r2SCAN+rVV10 predicts that BiIn2Se4 (P4/nnc) has an electron mass (in the ab plane) of 0.46 m_e and an electron mass (along c) of 0.25 m_e.

r2SCAN+rVV10 gives K₃Ce₃US₈ (R-3m, no. 166) an electron mass (in the ab plane) of 4.7 m_e.

r2SCAN+rVV10 predicts that Cs₆H₃IBr₂ (C2/m, no. 12) has an electron mass (at 22° from [10−1]) of 0.52 m_e, an electron mass (along b) of 0.56 m_e and an electron mass (at 19° from [101]) of 0.57 m_e.

r2SCAN+rVV10 gives Rb4AgAuSb2 (C2/m) an electron mass (at 2° from the normal to the ab plane) of 0.24 m_e, an electron mass (along b) of 0.60 m_e and an electron mass (at 2° from a) of 0.76 m_e.

DFT-r2SCAN predicts that Ba₃WO₆ (C2/m, no. 12) has an electron mass (along b) of 0.56 m_e, an electron mass (at 18° from c) of 0.74 m_e and an electron mass (at 18° from the normal to the bc plane) of 1.7 m_e.

r2SCAN+rVV10 gives Cs₄CeAc₃S₈ (R-3m, no. 166) an electron mass (in the ab plane) of 1.4 m_e and an electron mass (along c) of 1.4 m_e.

r2SCAN+rVV10 gives Pb₃As₂Te₆ (R-3m, no. 166) an electron mass (in the ab plane) of 0.30 m_e and an electron mass (along c) of 1.7 m_e.

DFT-r2SCAN gives Cu₂WO₅ (C2/m, no. 12) an electron mass (along b) of 8.3 m_e, an electron mass (at 11° from the normal to the bc plane) of 9.1 m_e and an electron mass (at 11° from c) of 13 m_e.